DFT results

## initially clean Mo(110) with 21.5 F atoms added per nm², recoil ejection of F from the surface, topmost F, bonded to 1 surface Mo atom, initial velocity along the outward normal, 0.84 nm² supercell, T = 0 K
DFT (r2SCAN) results
d(F–Mo) for the bond to the surface before the kick: 1.85 Å
q_Bader of the kicked F (before the kick): -0.49 e
mean Bader charge on the bonded Mo neighbors before the kick: 2.67 e